DFT results

Formula; Space group; Functional; Result
Pd₃Pt₅Se₈; Pmmm, #47; r2SCAN; "MFP below which phonons contribute 50% of κ_lat at 300 K (r²SCAN, BTE) 92.5 nm; four-phonon (4ph) share of scattering among the phonons responsible for heat transport at 300 K from the Peierls–Boltzmann equation in r2SCAN 8.9 %; ratio of polycrystalline to single-crystal lattice thermal conductivity for 50 nm grains at 300 K in r2SCAN 39 %"
Ca2CrRe2O12; C2/c; r2SCAN; magnetic moment per atom 0.00 μB/atom
AcTiO₃; I4/mcm, #140; r2SCAN; "calculated density 8.35 g/cm3; energy above the convex hull of competing phases -29 meV atom⁻¹; cohesive energy (E_coh) 6.86 eV atom⁻¹; density of states at the Fermi level 0.31 per eV per atom"
PbLaBi₃Si₃O₁₃; P6₃, #173; r2SCAN; bulk modulus B 78 GPa
TlNi3ScHf3Te8; Cm; HSE06; computed fundamental gap including spin–orbit effects 0.38 eV
Mg₄Ti₅N₉; C2/m, #12; r2SCAN; "ρλ product 31.3 10⁻¹⁶ Ω m²; resistivity × electron MFP, best axis 20.1 10⁻¹⁶ Ω m²; ρ0λ along the worst transport axis 47.8 10⁻¹⁶ Ω m²; spin polarization of the current (negative for minority spin) 0.00 %"
Li₂Cu₉NiGa₄S₁₆; Pm, #6; r2SCAN; "calculated density 4.11 g/cm3; energy above the convex hull of competing phases 32 meV atom⁻¹; cohesive energy (E_coh) 3.78 eV atom⁻¹; density of states at the Fermi level 0.48 per eV per atom"
LiCuBe₆Al; R3m, #160; r2SCAN; "ρ(300 K) for 8 nm × 8 nm wire (r2SCAN, SOC-corrected where applicable) 33.6 μΩ-cm; r2SCAN Drude scattering time τ of electrons at 300 K, including any SOC correction 17.4 fs; electrical resistivity due to phonon scattering at 77 K in the Ziman approximation, using r2SCAN with any correction for spin-orbit interaction 0.81 μΩ-cm; ħω_p (r2SCAN, incl. any SOC correction) 4.13 eV; temperature coefficient of the phonon-limited resistivity at 300 K 0.521 % per K; ratio of worst-direction to best-direction resistivity in r2SCAN, after any SOC correction 1.39"
Sc₂ZnAl; Fm-3m, #225; r2SCAN+rVV10; ΔEf -0.45 eV atom⁻¹
hexagonal YGaO₃; P6₃cm, #185; HSE06; computed min. direct gap 4.76 eV
CaLu₂O₄; Pnma, #62; r2SCAN; magnetic moment per atom 0.00 μB/atom
RbSc₂NbO₆; R-3, #148; PBE0; low-frequency dielectric constant 15.8
CaVO3; P21/c; r2SCAN+U; bulk modulus B 190 GPa
Ga4Te5; R32; HSE06; computed bandgap 0.97 eV
TmCuZnS3; R3m; r2SCAN+rVV10; "shear modulus G 38 GPa; E 99 GPa"
Co₂PtAl₃ (01-12) surface; P-3m1, #164; r2SCAN; surface energy 1.91 J/m^2